Computed values

[PET-OMAD-S (machine-learned potential)] sodium cadmium bromide (Na₆CdBr₈) (Fm3̄m, #225): lowest q = 0 optical phonon frequency ν_opt (minus sign if imaginary) = 49.04 1/cm
[Tersoff (force field)] ordered Si₀.₅Ge₀.₅ (P3̄m1, #164), (0001) biaxial strain, ε = -1.2%: lowest q = 0 optical phonon frequency ν_opt (minus sign if imaginary) = 87.60 1/cm